## ferroelectric orthorhombic zirconia, W-for-Zr substitution
HSE06 hybrid DFT results
ZPL energy for hole capture by the +1 charge state: 3.13 eV
dFC (hole capture, initial charge state +1): 0.96 eV
mean phonon energy ħω for hole capture at q = +1: 76 meV
lower bound to the Huang-Rhys S factor for hole capture at a centre in charge state +1: 12.6
classical nonradiative hole-trapping barrier (defect charge +1 before capture): 1.22 eV
peak photon energy emitted if hole capture by the +1 charge state is radiative: 2.17 eV

## cubic yttrium oxide [#206], Zr-for-Y substitution, on the 8a site with 6 O neighbours at a mean 2.28 Å
DD-RSH-CAM results
remark: a lower state may be missing; this method missed its lab check on levels
ZPL energy for hole capture by the 0 charge state: 6.12 eV
dFC (hole capture, initial charge state 0): 1.26 eV
mean phonon energy ħω for hole capture at q = 0: 59 meV
lower bound to the Huang-Rhys S factor for hole capture at a centre in charge state 0: 21.3
classical nonradiative hole-trapping barrier (defect charge 0 before capture): 4.66 eV
peak photon energy emitted if hole capture by the 0 charge state is radiative: 4.86 eV

## Pb2ZrTiO6 [R3m], Sn on Pb's site, on the 3a site with 9 O neighbours at a mean 2.77 Å
r2SCAN with HSE06 band edges results
E_ZPL (electron capture, initial charge +2): 2.18 eV
Franck–Condon shift for electron capture at charge +2: 1.45 eV
⟨ħω⟩ (e⁻ capture, initial q = +2): 44 meV
lower bound on the Huang–Rhys factor S for electron capture in charge state +2: 32.8
classical electron capture barrier ΔEb (initial charge +2): 0.09 eV
PL FWHM (300 K, electron capture, initial charge +2): 0.72 eV

## 4H-SiC [P63mc], Zn on C's site, on the 2b site with 4 Si neighbours at a mean 1.88 Å
HSE06 hybrid DFT results
ZPL energy for hole capture by the 0 charge state: 1.62 eV
dFC (hole capture, initial charge state 0): 0.32 eV
mean phonon energy ħω for hole capture at q = 0: 82 meV
lower bound to the Huang-Rhys S factor for hole capture at a centre in charge state 0: 3.9
classical nonradiative hole-trapping barrier (defect charge 0 before capture): 1.32 eV
peak photon energy emitted if hole capture by the 0 charge state is radiative: 1.30 eV